DFT results

clean Mo(110) surface, reaction MoO2Cl2 → MoOCl2* + O* at a full inhibitor layer of methanethiol (bound by MeSH → CH3S* + ½ H2; 7.8 per nm²), 1.54 nm² slab cell, gas phase at 10 Pa / transition-state theory on r2SCAN+rVV10 (remark: not checked against measurements; from a constrained structure, not a true saddle; the top may be a constrained point on the way into the layer; with estimated vibrations) / log10 of the reverse rate constant in s⁻¹ (400 °C): 2.3
clean W(110) surface, reaction Mo(CO)6 → Mo(CO)5* + CO* at a full inhibitor layer of butyltrihydroxysilane (bound by Si(nBu)(OH)3 → SiC4H11O3* + ½ H2; 5.4 per nm²), less one molecule per cell,, 1.48 nm² slab cell, gas phase at 10 Pa / transition-state theory on rev-vdW-DF2//r2SCAN+rVV10 (remark: not checked against measurements; from a constrained structure, not a true saddle; other bonds change too; the inhibitors move aside, over an unknown barrier; the reference layer relaxed to a lower form; with estimated vibrations) / log10 of the reverse rate constant in s⁻¹ (250 °C): 6.2